DFT results

With r²SCAN, we obtain for monoclinic Sc₆ON₂ (C2/m) an average QTAIM atomic volume of Sc of 14.2 Å^3, an average QTAIM atomic volume of O of 12.7 Å^3 and an average QTAIM atomic volume of N of 15.3 Å^3.

With r²SCAN, we obtain for NbPt9Ga2 (P4/mmm) an average QTAIM atomic volume of Nb of 11.2 Å^3, an average QTAIM atomic volume of Pt of 16.7 Å^3 and an average QTAIM atomic volume of Ga of 10.6 Å^3.